crystal; case; theory; remark; O K-edge NEXAFS onset shift referenced to the same atom without the defect [eV]; E_centroid(with defect) − E_centroid(without defect) for the same atom's O K-edge absorption [eV]
amorphous In-Ga-Zn oxide (In:Ga:Zn = 5:1:6); "O atom (neighbours Zn at 1.96 Å (which has 4 O), Zn at 1.99 Å (4 O), In at 2.05 Å (5 O); 3.53 Å from the defect) at an O vacancy (charge 0; the missing O was bonded to 2 In and 1 Ga; nearest metals Ga at 1.5 Å, In at 1.8 Å, Zn at 3.2 Å, In at 3.3 Å and Zn at 3.4 Å)"; r2SCAN with a full core hole; "such values missed their lab check; a learned potential made the glass; includes a lasting rearrangement of the glass"; 0.50; 0.03
amorphous 10:1:1 indium-gallium-zinc oxide; "O atom (neighbours In at 2.07 Å (which has 5 O), In at 2.12 Å (5 O), In at 2.16 Å (5 O); 2.6 Å from the defect) at an O vacancy (charge +2; the missing O was bonded to 3 In and 1 Zn; nearest metals Zn at 2.3 Å, In at 2.3 Å, In at 2.4 Å, In at 2.7 Å and Zn at 3.1 Å)"; LAK with a full core hole on r2SCAN geometries; "such values missed their lab check; a learned potential made the glass"; 0.08; 0.20
amorphous 1:1:2 indium-gallium-zinc oxide; "O atom (neighbours Ga at 1.86 Å (which has 4 O), Zn at 2.09 Å (3 O), In at 2.12 Å (6 O), Zn at 2.13 Å (4 O); 3.5 Å from the defect) at an O vacancy (charge 0; the missing O was bonded to 3 In and 1 Zn; nearest metals In at 1.8 Å, Zn at 1.8 Å, In at 2.2 Å, In at 2.9 Å and Zn at 3.7 Å)"; r2SCAN with half a core hole; "such values missed their lab check; a learned potential made the glass"; 0.19; 0.02
a-InGaZnO4 at a low density of 4.75 g/cm³; "O atom (neighbours Ga at 1.80 Å (which has 3 O), Ga at 1.86 Å (4 O), Zn at 2.01 Å (4 O); 2.18 Å from the defect) at an O vacancy (charge +2; the missing O was bonded to 1 In, 1 Ga and 1 Zn; nearest metals Zn at 1.9 Å, In at 2.2 Å, Ga at 2.5 Å, Ga at 3.2 Å and Ga at 3.3 Å)"; r2SCAN with a full core hole; "such values missed their lab check; a learned potential made the glass"; 0.20; 0.01
amorphous In-Ga oxide (In:Ga = 1:1); "O atom (of a hydroxyl; neighbours Ga at 1.86 Å (which has 4 O), In at 2.14 Å (5 O); H at 1.038 Å; 1.04 Å from the defect) at interstitial H (charge +1; as a hydroxyl; nearest metals Ga at 2.4 Å, In at 2.7 Å, Ga at 2.8 Å, In at 2.9 Å and In at 3.1 Å)"; r2SCAN with half a core hole; "such values missed their lab check; a learned potential made the glass; includes a lasting rearrangement of the glass"; 1.53; 1.77
amorphous 5:1:3 indium-gallium-zinc oxide; "O atom (neighbours Zn at 2.01 Å (which has 4 O), In at 2.11 Å (5 O), In at 2.17 Å (7 O), In at 2.30 Å (6 O); 2.51 Å from the defect) at an O vacancy (charge +2; the missing O was bonded to 2 In and 1 Zn; nearest metals Zn at 2.0 Å, In at 2.4 Å, In at 2.5 Å, In at 3.4 Å and In at 3.5 Å)"; r2SCAN with a full core hole; "such values missed their lab check; a learned potential made the glass"; 0.02; -0.09
amorphous 2:2:1 indium-gallium-zinc oxide; "O atom (of a hydroxyl; neighbours Ga at 1.96 Å (which has 5 O), In at 2.37 Å (5 O), In at 2.40 Å (6 O); H at 0.976 Å; 0.98 Å from the defect) at interstitial H (charge +1; as a hydroxyl; nearest metals Ga at 2.4 Å, In at 2.6 Å, In at 2.7 Å, In at 3.0 Å and Ga at 3.3 Å)"; LAK with a full core hole on r2SCAN geometries; "such values missed their lab check; a learned potential made the glass; includes a lasting rearrangement of the glass"; 2.02; 0.79
indium gallium oxide (amorphous, 3 In per 1 Ga); "O atom (of a hydroxyl; neighbours Ga at 2.12 Å (which has 5 O), In at 2.23 Å (5 O), In at 2.25 Å (5 O); H at 0.989 Å; 0.99 Å from the defect) at interstitial H (charge +1; as a hydroxyl; nearest metals In at 2.4 Å, Ga at 2.6 Å, In at 2.7 Å, In at 2.9 Å and Ga at 3.2 Å)"; r2SCAN with half a core hole; "such values missed their lab check; a learned potential made the glass"; 1.99; 1.19
amorphous 1:3:2 indium-gallium-zinc oxide; "O atom (neighbours Ga at 1.82 Å (which has 4 O), Zn at 1.87 Å (4 O), Ga at 1.88 Å (3 O); 3.06 Å from the defect) at an O vacancy (charge 0; the missing O was bonded to 3 Ga; nearest metals Ga at 1.4 Å, Ga at 1.7 Å, Ga at 1.9 Å, Zn at 3.5 Å and Zn at 3.5 Å)"; LAK with a full core hole on r2SCAN geometries; "such values missed their lab check; a learned potential made the glass"; -0.58; 0.11
amorphous 3:1:2 indium-gallium-zinc oxide; "O atom (neighbours Ga at 1.87 Å (which has 4 O), In at 2.17 Å (5 O), In at 2.17 Å (5 O); 2.91 Å from the defect) at an O vacancy (charge +2; the missing O was bonded to 1 In, 1 Ga and 2 Zn; nearest metals Zn at 2.3 Å, In at 2.7 Å, Zn at 2.7 Å, Ga at 2.9 Å and Ga at 3.3 Å)"; r2SCAN with half a core hole; "such values missed their lab check; a learned potential made the glass"; -0.14; -0.39
amorphous 1:2:1 indium-gallium-zinc oxide; "O atom (neighbours Ga at 1.82 Å (which has 4 O), Ga at 1.89 Å (5 O), In at 2.09 Å (5 O); 2.66 Å from the defect) at an O vacancy (charge 0; the missing O was bonded to 1 In, 2 Ga and 1 Zn; nearest metals Ga at 1.6 Å, In at 1.7 Å, Ga at 2.5 Å, Zn at 2.6 Å and In at 3.8 Å)"; r2SCAN with half a core hole; "such values missed their lab check; a learned potential made the glass"; -0.10; -0.17
amorphous 4:1:1 indium-gallium-zinc oxide; "O atom (neighbours Ga at 1.81 Å (which has 4 O), In at 2.18 Å (6 O), In at 2.20 Å (5 O); 2.52 Å from the defect) at an O vacancy (charge +2; the missing O was bonded to 3 In and 1 Ga; nearest metals In at 2.2 Å, Ga at 2.2 Å, In at 2.4 Å, In at 2.7 Å and Zn at 3.0 Å)"; r2SCAN with a full core hole; "such values missed their lab check; a learned potential made the glass; includes a lasting rearrangement of the glass"; -0.58; -0.26
amorphous 2:1:2 indium-gallium-zinc oxide; "O atom (of a hydroxyl; neighbours In at 2.21 Å (which has 6 O), In at 2.32 Å (6 O), In at 2.34 Å (5 O); H at 0.993 Å; 0.99 Å from the defect) at interstitial H (charge +1; as a hydroxyl; nearest metals In at 2.5 Å, Ga at 2.7 Å, In at 2.7 Å, In at 2.9 Å and Ga at 2.9 Å)"; r2SCAN with half a core hole; "such values missed their lab check; a learned potential made the glass"; 1.60; 1.51
amorphous 1:3:6 indium-gallium-zinc oxide; "O atom (of a hydroxyl; neighbours Ga at 1.86 Å (which has 4 O), Zn at 1.91 Å (4 O); H at 1.005 Å; 1.0 Å from the defect) at interstitial H (charge +1; as a hydroxyl; nearest metals Zn at 2.4 Å, Ga at 2.5 Å, Zn at 2.6 Å, Zn at 2.8 Å and Zn at 2.9 Å)"; LAK with a full core hole on r2SCAN geometries; "such values missed their lab check; a learned potential made the glass"; 2.14; 1.16
amorphous 1:1:4 indium-gallium-zinc oxide; "O atom (neighbours Ga at 1.79 Å (which has 4 O), Zn at 1.93 Å (4 O), Zn at 1.94 Å (4 O); 3.59 Å from the defect) at an O vacancy (charge +2; the missing O was bonded to 1 In, 1 Ga and 2 Zn; nearest metals Ga at 2.0 Å, Zn at 2.1 Å, Zn at 2.6 Å, In at 2.7 Å and Zn at 3.2 Å)"; r2SCAN with a full core hole; "such values missed their lab check; a learned potential made the glass; includes a lasting rearrangement of the glass"; -0.98; 0.20
amorphous form of In2O3; "O atom (neighbours In at 2.17 Å (which has 5 O), In at 2.22 Å (5 O), In at 2.28 Å (4 O), In at 2.32 Å (6 O); 3.64 Å from the defect) at an O vacancy (charge 0; the missing O was bonded to 3 In; nearest metals In at 1.5 Å, In at 1.8 Å, In at 3.0 Å, In at 3.6 Å and In at 3.7 Å)"; r2SCAN with half a core hole; "such values missed their lab check; a learned potential made the glass"; -0.49; -0.27
indium zinc oxide (amorphous, 1 In per 1 Zn); "O atom (neighbours Zn at 2.02 Å (which has 3 O), Zn at 2.03 Å (5 O), In at 2.06 Å (5 O), In at 2.15 Å (5 O); 2.67 Å from the defect) at an O vacancy (charge 0; the missing O was bonded to 3 In and 1 Zn; nearest metals Zn at 1.8 Å, In at 2.0 Å, In at 2.5 Å, In at 2.7 Å and Zn at 2.8 Å)"; r2SCAN with half a core hole; "such values missed their lab check; a learned potential made the glass"; -0.51; -0.14
indium zinc oxide (amorphous, 1 In per 3 Zn); "O atom (neighbours Zn at 1.92 Å (which has 3 O), Zn at 2.05 Å (4 O), Zn at 2.06 Å (4 O), In at 2.18 Å (5 O); 2.78 Å from the defect) at an O vacancy (charge +2; the missing O was bonded to 4 Zn; nearest metals Zn at 2.4 Å, Zn at 2.5 Å, Zn at 2.5 Å, Zn at 2.6 Å and Zn at 2.8 Å)"; r2SCAN with half a core hole; "such values missed their lab check; a learned potential made the glass"; 0.13; -0.18
amorphous form of Ga2O3; "O atom (of a hydroxyl; neighbours Ga at 1.95 Å (which has 5 O), Ga at 1.96 Å (5 O); H at 0.975 Å; 0.98 Å from the defect) at interstitial H (charge +1; as a hydroxyl; nearest metals Ga at 2.3 Å, Ga at 2.4 Å, Ga at 2.5 Å, Ga at 2.7 Å and Ga at 3.1 Å)"; r2SCAN with a full core hole; "such values missed their lab check; a learned potential made the glass"; 1.55; 1.23
amorphous 3:1:1 indium-gallium-zinc oxide; "O atom (neighbours Ga at 1.91 Å (which has 5 O), Zn at 1.98 Å (4 O), Zn at 2.06 Å (5 O), In at 2.08 Å (6 O); 3.38 Å from the defect) at an O vacancy (charge 0; the missing O was bonded to 2 In and 1 Zn; nearest metals In at 1.7 Å, Zn at 1.8 Å, In at 1.9 Å, In at 3.3 Å and Zn at 3.3 Å)"; LAK with a full core hole on r2SCAN geometries; "such values missed their lab check; a learned potential made the glass; it may ionize in a larger cell; includes a lasting rearrangement of the glass"; -0.09; 0.30
amorphous 4:2:3 indium-gallium-zinc oxide; "O atom (neighbours Ga at 1.90 Å (which has 4 O), Ga at 1.99 Å (4 O), In at 2.19 Å (5 O), In at 2.54 Å (5 O); 2.11 Å from the defect) at an O vacancy (charge +2; the missing O was bonded to 3 In; nearest metals In at 2.3 Å, In at 2.4 Å, In at 2.7 Å, Ga at 3.0 Å and Zn at 3.1 Å)"; r2SCAN with a full core hole; "such values missed their lab check; a learned potential made the glass; includes a lasting rearrangement of the glass"; -0.69; -0.08